Computed values

r2SCAN run on rhombohedral LaTh2 intermetallic [R-3m, no. 166] finished: volume = 34 Å³ per atom
HSE06 run on rhombohedral Rb2SrZnBi2 intermetallic [R-3m, no. 166] finished: calculated least direct gap = 1.30 eV, density = 4.95 g/cm³, energy above competing phases = 112 meV/atom
r2SCAN+rVV10 run on orthorhombic bismuth aluminum sulfide (BiAlS3) [Ama2, no. 40] finished: calculated band gap = 2.3 eV
PET-MAD, in a cluster expansion on structures that the potential relaxed and DFT didn't run on hexagonal HfTiSn intermetallic [P63/mmc, no. 194], pair: Hf Ti (remark: or higher) finished: temperature of full disorder by a learned potential's cluster expansion = 4000 K
r2SCAN+D4 run on tetragonal AgICl4 [I4/mcm, no. 140] finished: formation energy = -0.4 eV per atom
r2SCAN+rVV10 run on AgSb2Se3Cl [C2/m] finished: density = 5.67 g/cm³, energy above competing phases = 21 meV/atom, cohesive energy = 2.99 eV/atom
r2SCAN run on LuPaO4 [I41/amd] finished: electronic permittivity by r2SCAN = 5.09
r2SCAN, for the best-conducting or the mean polarisation run on testibiopalladite (PdSbTe) finished: energy of the lowest plasmon for the best-conducting or the mean polarisation = 17.44 eV
r2SCAN run on NaMgTlPb [F-43m] finished: density = 7.50 g/cm³, energy above competing phases = 4 meV/atom, cohesive energy = 2.10 eV/atom, states at Fermi level = 0.12 per eV per atom
PBEsol run on tetragonal Lu2MgPd3 intermetallic [P4/mmm, no. 123], wavelength: 633, thickness: 10 finished: chroma C* = 15, share of sunlight that a flat surface absorbs = 34 %, transmittance of daylight through a film 10 nm thick = 45 %, width of the hyperbolic range of photon energy = 0.00 eV, contrast of the reflectance between polarisations at 633 nm = 15 points, mean absorption of a small sphere in water from 400 to 700 nm = 31.3 μm² per μm³
LDA against the same mixture run on orthorhombic technetium arsenide (TcAs) [Pnma, no. 62], compare: mixture finished: energy in LDA above the mixture of its competing phases = 5 meV per atom
r2SCAN, of the electrons alone run on monoclinic copper aluminum rhodium oxide (Cu2AlRhO4) [C2/m, no. 12] finished: refractive index = 2.660, birefringence = 0.271
r2SCAN run on hexagonal NaIn4Pb3 intermetallic [P-6m2, no. 187] finished: formation energy = 0.0 eV per atom
r2SCAN+rVV10 run on monoclinic Cd6Sr3Sb4P2 [C2/m, no. 12] finished: volume = 28 Å³ per atom
Boltzmann equation in PET-OMAD, on a structure that the potential relaxed and DFT didn't run on Cs2GeSbAs [C2/m], temperature: 300 finished: mean lattice thermal conductivity at 300 K by the Boltzmann equation in a learned potential = 0.38 W/(m K), lattice thermal conductivity in its best direction at 300 K by the Boltzmann equation in a learned potential = 0.60 W/(m K), lattice thermal conductivity in its worst direction at 300 K by the Boltzmann equation in a learned potential = 0.25 W/(m K), ratio of the best direction's lattice thermal conductivity to the worst's at 300 K by the Boltzmann equation in a learned potential = 2.37, mean lattice thermal conductivity with one isotope of each element at 300 K by the Boltzmann equation in a learned potential = 0.38 W/(m K), mean width of the phonons, as a share of their frequency, at 300 K by the Boltzmann equation in a learned potential = 6.5 %
r2SCAN+rVV10 run on tetragonal zirconium monotelluride [P4/nmm, no. 129] finished: net magnetic moment = 0.0 μB per atom